First-principles data

| compound | system | method | remark | E(-1/-2) − EV, with EV of amorphous Si3N4 [eV] |
|---|---|---|---|---|
| N vacancy near the interface of SiO2 on Si3N4 | 3-coordinated site (all Si) in amorphous Si3N4, 6.2 Å away from interface 2 | r²SCAN | one site in one model; a metastable level in HSE06; the same calculation in HSE06 missed its lab check | 2.46 |